Computed values

MVS run on In2VO5 in Cmcm, (001) surface, 5.1 Å film finished: average DOS within approximately ±0.2 eV of the Fermi level = 0.488 states/eV per atom, spin polarisation of the electronic states near the Fermi level = 86.50 %, maximum atom-resolved spin moment = 0.786 Bohr magnetons
EV93 run on La6Te3SeS2 in C2/m, (010) surface, 19.3 Å film finished: average DOS within approximately ±0.2 eV of the Fermi level = 0.679 states/eV per atom